DFT results

[r²SCAN] Sc3Ti5N8 in R-3m: r2SCAN resistivity of a square wire of width 8 nm at room temperature = 36.1 μΩ-cm
[r²SCAN] PrNi in Cmcm: modulus of rigidity (G) = 16 GPa, elastic modulus = 44 GPa